r2SCAN+rVV10 gives the (010) surface of LiAsSe2 (Cc) a surface energy per unit area of 0.3 J/m^2.

DFT-r2SCAN predicts that the Zn4Be3Ge3O13(211) surface (P-43n) has a surface energy per unit area of 1.0 J/m^2.

r2SCAN+U predicts that the Cu2MnSnO4(010) surface (P2/m) (remark: may be polar) has a surface energy per unit area of 0.8 J/m^2.

r2SCAN+D4 gives the (12-1) surface of SiB2C4SOClF27 (P1) a surface energy per unit area of 0.1 J/m^2.

DFT-r2SCAN predicts that the Ba4SrSn5O15(100) surface (P4/mmm) has a surface energy per unit area of 1.2 J/m^2.

DFT-r2SCAN gives the (0001) surface of PbNiMn2O6 (R-3) a surface energy per unit area of 0.0 J/m^2.

r2SCAN+rVV10 predicts that the HfTi3O8(201) surface (P-4m2) has a surface energy per unit area of 1.1 J/m^2.

r2SCAN+rVV10 gives the Cd4Te3Se(100) surface (P-43m) a surface energy per unit area of 0.5 J/m^2.

DFT-r2SCAN gives the Ti6CN5(10-1) surface (C2/m) a surface energy per unit area of 1.6 J/m^2.

r2SCAN+U gives the Hg2Ni3O8(110) surface (C2/m) (no spin) a surface energy per unit area of 1.2 J/m^2.

DFT-r2SCAN gives the Mo2P(100) surface (P21/m) a surface energy per unit area of 2.2 J/m^2.

DFT-r2SCAN predicts that the DyTaN2(112) surface (Pnma) has a surface energy per unit area of 1.7 J/m^2.